DFT results

- OH-terminated amorphous HfO2 (6.7 OH nm⁻²), reaction O-H* + HfCl4 → O-HfCl3* + HCl at a full inhibitor layer of FC6H4NH2 (bound by FC6H4NH2 + OH* → C6H5NF* + H2O; 3.3 per nm²), 1.19 nm² cell: r²SCAN+rVV10 (remark: not checked against measurements; from a constrained structure, not a true saddle; one patch of a glass that a learned potential made; the top may be a constrained point on the way into the layer) transition-state energy referenced to the reactants at infinite separation -0.42 eV, transition-state destabilization by the inhibitor (positive if raised), inhibited minus uninhibited surface at their respective best sites 1.22 eV
- W(110)-(2×1)-O (0.5 ML, threefold hollow sites), reaction MoCl5 → MoCl4* + Cl* at a full inhibitor layer of aniline (bound by aniline → C6H6N* + ½ H2; 3.5 per nm²), less one molecule per cell,, 1.70 nm² cell, gas at 10 Pa: transition-state theory on r²SCAN+rVV10 (remark: not checked against measurements; an unconfirmed saddle; with estimated vibrations) log10(A / s⁻¹) for the reaction from the adsorbed state at 400 °C 13.2, log10 of the first-order rate constant for reaction of the adsorbed species, in s⁻¹, at 400 °C 10.8
- methylated amorphous SiO2 (a model of SiOCH), with 2.8 Si-CH3 and 1.4 OH per nm², carrying the product of O-H* + Ru(dmpd)2 → O-Ru(dmpd)* + Hdmpd, reaction Ru(dmpd)* + H2 → RuH* + Hdmpd, 1.45 nm² cell: HSE06-D3(BJ)//r²SCAN+rVV10 (remark: not checked against measurements; a spin crossing wasn't calculated; one patch of a glass that a learned potential made; the precursor's own reaction is doubtful; the slab may have a lower form) ΔE‡ (from the adsorbed state) 0.35 eV, transition-state energy referenced to the reactants at infinite separation -0.19 eV
- TiN(111) with θ(O) = 1 at the next N sites and θ(H) = 1/3 on top of the O, tetrakis(tert-butoxo)hafnium adsorbed, 1.62 nm² cell: r²SCAN+rVV10 (remark: a lower, reacted state exists) adsorption-induced change in cell dipole moment, positive with the positive end outward 0.40 e Å, adsorption-induced work function change -0.45 eV, zero-point energy correction to the adsorption energy 0.16 eV, harmonic ΔS of adsorption at 250 °C and 1 bar -353 J/(mol K)
- clean (111) surface of copper, reaction [C6H6N]* + Si2Cl6 → Cl* + [C6H6N]Si(SiCl3)Cl2 at a full inhibitor layer of aniline (bound by aniline → C6H6N* + ½ H2; 5.4 per nm²), 1.48 nm² cell, gas at 10 Pa: transition-state theory on rev-vdW-DF2//r²SCAN+rVV10 (remark: not checked against measurements; a higher saddle may lie on the way; a surface atom is drawn up, over an unknown barrier; an inhibitor lifts off the surface, over an unknown barrier; an unconfirmed saddle; with estimated vibrations) Arrhenius activation energy Ea with the adsorbed state as initial state, T = 400 °C 1.55 eV, log10 of the first-order rate constant for reaction of the adsorbed species, in s⁻¹, at 400 °C 1.5, log10(k_−1/s⁻¹) for the reverse step at 400 °C 1.5, log10 of the reactive sticking coefficient at 400 °C -14.0
- clean (0001) surface of ruthenium, reaction Ru(EtCp)2 → C14H17Ru* + H* (by C-H scission; Ru(EtCp)2 = bis(ethylcyclopentadienyl)ruthenium) at a full inhibitor layer of benzoic acid (bound by PhCOOH → C7H5O2* + ½ H2; 1.9 per nm²), less one molecule per cell,, 1.57 nm² cell: optB88-vdW//r²SCAN+rVV10 (remark: not checked against measurements; no path to this product was searched; the inhibitors move aside, over an unknown barrier) energy change of reaction from isolated reactants to adsorbed products -3.03 eV